Computed values

| compound | symmetry | functional | electron mean free path at 300 K [nm] |
|---|---|---|---|
| rhombohedral Li3NiSi | R3m | phonons alone in PBEsol, at 300 K | 14.9 |
| tetragonal CaNiSi3 | I4mm | phonons alone in PBEsol, at 300 K | 9.5 |
| trigonal LuScAu2Ge2 | P3m1 | phonons alone in PBEsol, at 300 K | 28.5 |
| Lu2PI2 | P-3m1 | phonons alone in PBEsol, at 300 K | 11.5 |
| hexagonal CaNiAsH2 | P-6m2 | phonons alone in PBEsol, at 300 K | 9.3 |
| tetragonal CaCo2B2 | I4/mmm | phonons alone in PBEsol, at 300 K | 21.4 |
| tetragonal LaRuRhSi2 | I-4m2 | phonons alone in PBEsol, at 300 K | 8.3 |
| hexagonal LuCd2 | P6/mmm | phonons alone in PBEsol, at 300 K | 7.5 |
| hexagonal CaZnGe | P63/mmc | phonons alone in PBEsol, at 300 K | 22.7 |
| cubic ReGa4 | Im-3m | phonons alone in PBEsol, at 300 K | 3.9 |
| tetragonal Li2CaAu4 | I4/mmm | phonons alone in PBEsol, at 300 K | 16.3 |
| tetragonal Mg2PdPt | I4/mmm | phonons alone in PBEsol, at 300 K | 45.5 |